Computed values

Formula, Space group, Case, Method, Remark, Result
amorphous Ga2O3, -, "O atom (bonded to 3 Ga; 3.17 Å from the defect) at an O vacancy (charge 0; the missing O was bonded to 3 Ga; nearest metals Ga at 1.6 Å, Ga at 1.8 Å, Ga at 2.1 Å, Ga at 3.1 Å and Ga at 3.3 Å)", HSE06 on r2SCAN geometries, "such values missed their lab check; a learned potential made the glass; the sign means little, as η is near 1", ¹⁷O NMR quadrupolar coupling parameter C_Q 4.92 MHz
product complex of the gas-phase abstraction MoH2(EtCp)2 + H → MoH(EtCp)2 + H2, -, doublet state, ωB97M-V//ωB97X-D3(BJ), not checked against measurements, "H(298 K) − ΣH(free reactants, 298 K) -156.9 kJ/mol"
the aqueous equilibrium [Pb(C2H7NO)(H2O)4]²⁺ ⇌ [Pb(C2H7NO)(OH)]⁺ + 3 H2O + H⁺, -, "ligand, in any protonation state: ethanolamine", PBE0-D3(BJ)/SMD//B3LYP-D4 with no outer waters and a literature proton hydration energy, the same calculation in ωB97M-V/SMD missed its lab check; the method's mean absolute error on like measurements is 4.1 log units, pKa (25 °C) 6.4
amorphous In-Ga oxide (In:Ga = 1:2), -, "Ga atom (bonded to 4 O at 1.80 to 1.87 Å) (the higher in coupling of 2 such), defect-free, quenched sample 8", r2SCAN with semicore states, such values missed their lab check; a learned potential made the glass, C_Q(⁷¹Ga) 16.9 MHz
θ-Al2O3, C2/m, "Mg on Al's site, charge +1, spin 1, on the Al site with 6 O at a mean 1.93 Å, about Cs symmetry, nucleus: O with 3 Al at 1.76 to 1.90 Å, 2.95 Å from the atom with the most spin, mean of 2 alike", DD-PBE0 on HSE06 geometries, -, ¹⁷O isotropic hyperfine coupling constant -2.80 MHz; uniaxial hyperfine constant b of the oxygen-17 nucleus (A∥ = a + 2b) -2.44 MHz; C_Q(¹⁷O) 2.62 MHz; integrated spin magnetization in the atom's Voronoi volume 0.025 electrons
amorphous indium gallium zinc oxide with an atomic ratio of In:Ga:Zn = 1:1:4, -, "Ga atom (bonded to 4 O at 1.81 to 1.89 Å) (the higher in coupling of 2 such), melt-quench model no. 5, without defects", LAK on r2SCAN geometries, such values missed their lab check; a learned potential made the glass, C_Q(⁷¹Ga) 11.8 MHz
V_O near the interface of m-HfO2 (001) over amorphous SiO2, -, "m-HfO2 side of interface 1, defect-interface separation 1.5 Å", DFT-r2SCAN, one site in one model; a metastable level in HSE06; the defect moves or rebonds away from this site; the same calculation in HSE06 missed its lab check, CTL (+2/+1) relative to the m-HfO2 VBM 3.44 eV; CTL (-1/-2) relative to the m-HfO2 VBM 4.49 eV
amorphous indium gallium zinc oxide with an atomic ratio of In:Ga:Zn = 3:1:1, -, "Ga atom (bonded to 4 O; 3.12 Å from the defect) at interstitial H (charge +1; as a hydroxyl; nearest metals Zn at 2.3 Å, In at 2.6 Å, In at 2.6 Å, In at 2.6 Å and In at 3.0 Å)", LAK on r2SCAN geometries, such values missed their lab check; a learned potential made the glass; the structure isn't a minimum in HSE06; includes a lasting rearrangement of the glass, C_Q(⁷¹Ga) -14.0 MHz